First-principles data

When Sr₂Rh₂Ru [Immm, orthorhombic] is calculated with PET-OMat-S (machine-learned potential) (remark: without LO-TO splitting), the top zone-centre optical mode is 190 cm^-1.
We ran PET-MAD-S 1.6+D3(BJ) (machine-learned potential) on C10H8I2N2Pt [C2/c] (at 6 GPa) (remark: without LO-TO splitting) and found that its top zone-centre optical mode is 3240 cm^-1.
When CrCu₂ [I4/mmm, tetragonal] is calculated with MACE-MPA-0 (machine-learned potential) (remark: not the ground state; without LO-TO splitting), the top zone-centre optical mode is 195 cm^-1.
When HgInAsSe [R3m] is calculated with PET-OMat-S (machine-learned potential) (remark: without LO-TO splitting), the top zone-centre optical mode is 201 cm^-1.